{"compound": "InGaZnO4 (amorphous)", "system": "Zn atom (bonded to 4 O at 1.97 to 2.00 Å), quenched, defect-free, sample ID 2", "method": "LAK on r²SCAN geometries", "remark": "such values missed their lab check; a learned potential made the glass; the sign means little, as η is near 1", "⁶⁷Zn quadrupole coupling C_Q (eQV_zz/h) [MHz]": -9.2}